Cu_1 on Pt(111) / r²SCAN+rVV10 (remark: the program warned about an electronic state) / minimum adatom–Pt distance in the ground-state adsorption geometry 2.47 angstrom / height h at the preferred adsorption site, above the top atom of the clean surface 1.82 angstrom / net Bader charge at the lowest-energy adsorption site 0.39 e / adatom local spin magnetic moment, magnitude, by Hirshfeld analysis at the energetically most favourable site 0.00 μB / relative energy of the hcp site with respect to the fcc site 0.074 eV